{"compound": "V_O + N near the interface of a-SiO2 on a-InGaZnO4 (model 2)", "system": "0.5 Å into the amorphous InGaZnO4 from interface 1", "method": "HSE06", "remark": "one site in one model; the glass itself may hold the carrier; the passivant doesn't stay bonded at the defect; includes a wider rearrangement of the stack; an unsure charge correction; this method missed its lab check", "thermodynamic charge-state transition energy (+5/+4) measured from the valence band top of amorphous InGaZnO4 [eV]": 0.81}